Computed values

r2SCAN meta-GGA gives Hf<sub>2</sub>CS MAX phase (P6<sub>3</sub>/mmc, No. 194) a heat of formation of -1.55 eV atom⁻¹.